Crystal, Symmetry, Method, Result
Pb5SSeTe3, I4mm, PBE, atomic volume 33 Å3/atom
PtAgCuAl, Pmmm, PBE+SOC, N(E) within ~0.2 eV of EF 0.371 states/eV per atom; average Fermi velocity 6.824 10⁵ m/s